First-principles data

PZO(010) slab (Cm), O-terminated, with O and 2 Zr beneath, from the bulk band edges; HSE06; electron affinity 2.4 eV
Al2TeS2(100) slab (I4_1md), Al-terminated, with S and Al2Te2S2 beneath, from the bulk band edges; HSE06; electron affinity 2.1 eV
KCrV2O7 (P2/c), (100) surface, ending in half a plane of K over O, from the bulk band edges; r2SCAN+U; electron affinity 2.6 eV
strontium thiocyanate(100) slab (C2/c), S-terminated, with C beneath, from the bulk band edges; r²SCAN; electron affinity 2.6 eV